When Fe1 O4 Rb3 [No. 139] is calculated with MACE-MPA-0 (machine-learned potential), the volume is 20.5 Å³/atom.